Mg4Co4Ge4H (space group P-42m) by r2SCAN => calculated band gap 0.0 eV